Calculated properties

gaseous BMe2(O2CH), name: (formato)dimethylborane
functional: G0W0@ωB97X-D3(BJ)//ωB97X-D3(BJ)
remark: not checked against measurements
ionisation energy of occupied level 12, counted from the highest, degenerate levels grouped: 21.5 eV
ionisation energy of occupied level 13, counted from the highest, degenerate levels grouped: 22.1 eV
ionisation energy of occupied level 14, counted from the highest, degenerate levels grouped: 23.1 eV
ionisation energy of occupied level 15, counted from the highest, degenerate levels grouped: 31.5 eV
ionisation energy of occupied level 16, counted from the highest, degenerate levels grouped: 35.3 eV

gaseous GeEt2, name: diethylgermanium
functional: G0W0@ωB97X-D3(BJ)//ωB97X-D3(BJ)
remark: not checked against measurements
ionisation energy of occupied level 12, counted from the highest, degenerate levels grouped: 20.6 eV
ionisation energy of occupied level 13, counted from the highest, degenerate levels grouped: 23.9 eV